We ran r²SCAN+rVV10 on Ga2Zn2O5 (P-3m1) and found that its conduction-band effective mass is 0.26 m_0.
We ran HSE06 on chalcopyrite silver thiogallate (I-42d) (remark: doubtful: two programs disagree under PBEsol) and found that its c is 10.46 Å. Experimentally, it has a = 5.755, c = 10.28 Å (chalcopyrite, 298 K).
When Pb2HfNbO6 (I4mm) is calculated with SevenNet-0 (machine-learned potential) (remark: without LO-TO splitting), the maximum zone-center phonon frequency (no LO-TO splitting) is 700 cm^-1.
When CaSnSb2O8 (Cmmm) is calculated with PBEsol, the reciprocal of the direction-averaged inverse hole effective mass is 1.610 m_0.
When Sr3Al3Si2SbO14 (P321) (+0.75% biaxial strain in the (0001) plane) is calculated with HSE06, the V/N is 13 Å^3/atom.
We ran r²SCAN on SrCa3Ir2Ag2N2 (Fmmm) and found that its V/N is 20 Å^3/atom.
When Nb5Ge3 (I4/mcm) is calculated with PBEsol, the D(E) averaged from about 0.4 eV below to about 0.4 eV above E_F is 0.449 states/eV per atom.
When Zr3S2Se2Te2 (P-3m1) (P-3m1 order with 17% unlike pairs) is calculated with PET-OMAD-S (machine-learned potential) (remark: doubtful: it includes the strain energy of another functional's geometry), the energy per atom referenced to the P3m1-ordered phase with 33% unlike pairs is 0.314 meV atom⁻¹.
When Zr2Pd2InAs (I-42d) is calculated with mBEEF, the V/N is 20 Å^3/atom.
We ran PBEsol on Al8N4AsP3 (Cm) (+2.25% uniaxial strain along [010]) and found that its strain energy is 3.771 meV atom⁻¹ and its uniaxial stress (tension positive) is 3.783 GPa.
We ran HSE06 on TaNb2Mo3 (I4/mmm) (I4/mmm order with 67% unlike pairs) and found that its D(E) averaged from about 0.4 eV below to about 0.4 eV above E_F is 0.608 states/eV per atom.
When magnesium germanide (Mg2Ge) (Pnma) (+0.8% biaxial strain in the (001) plane) is calculated with AM05, the D(E) averaged from about 0.4 eV below to about 0.4 eV above E_F is 0.222 states/eV per atom.